Simulation summary

r2SCAN run on Ti at the Rh(111)/TaN(0001) coincidence interface with N-terminated WC-type TaN, solute at its lowest-energy site, one per 1.00 nm², with TaN strained 1.5% and 1.5% to fit a 16:13 surface-cell match at 13.9° rotation (remark: an idealized interface, with no sites tried inside the TaN) finished: closest Ti-N separation at the solute atom = 2.02 Å, closest Ti-Rh separation at the solute atom = 2.62 Å, Bader charge on the Ti solute atom = 1.71 e, titanium solute atomic volume from Voronoi analysis = 12.3 Å³
rev-vdW-DF2 run on SiHCl2 on N(CH3)2-precovered (4.0 nm⁻²) Si-terminated tetragonal WSi2(112), slab cell with a surface area of 1.24 nm² finished: net Bader charge of the adsorbate = -0.29 e, work-function difference between the surface with and without the adsorbate = 0.45 eV, wavenumber of the stiffest harmonic adsorbate mode = 2172 1/cm
RPBE//r2SCAN+rVV10 run on NiF2(110), reaction Ni* + 2 F* + 2 Hhfac(g) → Ni vacancy + Ni(hfac)2(g) + 2 HF(g) at a top Ni atom (originally bonded to 5 F), 1.20 nm² cell (remark: r2SCAN+rVV10 missed its lab check on which materials etch; a structure isn't fully relaxed; another spin state is close in energy) finished: energy of the overall reaction per atom removed = 1.12 eV
RPBE on r2SCAN+rVV10 geometries run on short-circuited Mo(110)/wurtzite Al0.67Sc0.33N(0001)/Mo(110) capacitor, 8 cation planes thick, ordered alloy with zigzag chains of the rarer cation, bcc Mo strained to fit the film, single domain, with 1/3 F added for each outermost cation at its top interface, at the top electrode (remark: the same calculation in r2SCAN+rVV10 missed its lab check; an interface reacted; includes any change in the interface's bonding) finished: electron barrier change ΔΦ_n upon polarization switching (away from the electrode minus toward it) = -0.27 eV
r2SCAN run on an extra Li atom in amorphous TaC, relaxed from the largest voids, mean over sites (remark: not checked against measurements; a learned potential made the glass; the glass settled further at some sites; an estimate, as the glass settled further at some sites) finished: formation energy in the Li-rich limit (bulk Li reference) = -0.97 eV
r2SCAN run on RuSi (Pm-3m), Ca diffusion by exchange with a vacancy, occupying the Si lattice site, associated with a missing Si atom finished: Q_B(Ca, TS) from Bader charge analysis = 1.14 e, Ca magnetic moment at the saddle point = 0 Bohr magnetons, defect relaxation volume in the saddle-point configuration = 7.7 Å³, minimum Ca-Ru distance at the transition state = 2.44 Å
r2SCAN run on Mo3Si (Pm-3n), Au on Mo's site, rich limits set by the pure elements or spontaneous vacancies, ignoring other compounds (remark: not checked against measurements) finished: solution energy of Au under Mo-rich conditions, relative to bulk Au = 2.93 eV, solution energy of Au under Si-rich conditions, relative to bulk Au = 2.49 eV
PBEsol run on magnesium at the coherent Rh(111)//Ru(0001) interphase boundary, A = 0.75 nm² per solute, coincidence lattice of 1:1 surface meshes, azimuthal rotation 0°, Ru strained by -0.6% and -0.6% (remark: not checked against measurements; an idealized interface, with no sites tried inside the Ru) finished: minimum segregation energy over all sites, relative to a substitutional site in bulk Rh (negative if bound) = -0.01 eV
rev-vdW-DF2 run on CHCCCO(a) → CHCC(a) + CO(a) on the iridium (100) surface finished: breaking C–C bond length in the transition state = 2.04 Å, abs(ν_imag) at the TS, rigid slab = 382 1/cm, Bader charge on the adsorbate in the transition state (net) = -0.66 e, E_ZPE(TS) − E_ZPE(IS) = -0.05 eV
r2SCAN run on AlSb (F-43m), under (111)[-1-12] shear, all other stress components relaxed (remark: on a k-mesh that may miss the band edges) finished: calculated E_gap (shear strain = 0%) = 1.50 eV, calculated E_gap (shear strain = 1.4%) = 1.43 eV, calculated E_gap (shear strain = 3.5%) = 1.33 eV, calculated E_gap (shear strain = 7%) = 1.14 eV, calculated E_gap (shear strain = 10.5%) = 0.87 eV, calculated E_gap (shear strain = 14%) = 0.52 eV
HSE06 run on monoclinic ZrO2, Rh atom occupying a Zr lattice site (Rh_Zr), charge 0, spin 1/2, about C1 symmetry, nucleus: Zr with 7 O at 2.06 to 2.28 Å, 3.41 Å from the atom with the most spin (remark: hardly checked against measurements for such a metal; the isotropic part lacks core polarization) finished: ⁹¹Zr anisotropic hyperfine coupling constant b (A∥ = a + 2b) = -0.84 MHz
LAK with a full core hole on r2SCAN geometries run on a-In–Ga–Zn–O with cation ratio In:Ga:Zn = 1:1:2, O atom (neighbours Zn at 1.89 Å (which has 4 O), Zn at 1.96 Å (4 O), In at 2.14 Å (5 O); 2.31 Å from the defect) at an O vacancy (charge +2; the missing O was bonded to 2 In and 2 Zn; nearest metals Zn at 2.3 Å, In at 2.3 Å, In at 2.3 Å, Zn at 2.8 Å and Zn at 3.2 Å), broadening of 1 eV, energy axis shifted so the ZnO peak matches experiment (remark: not checked against measurements; a learned potential made the glass) finished: O K-edge XAS peak cross-section (1st of 4 peaks) = 0.96 Mb, σ_peak (O K-edge, 2nd of 4 peaks) = 0.72 Mb, O K-edge XAS peak height (absolute cross section, 3rd of 4 peaks) = 0.46 Mb, O K-edge XAS peak cross-section (peak 4 of 4) = 0.54 Mb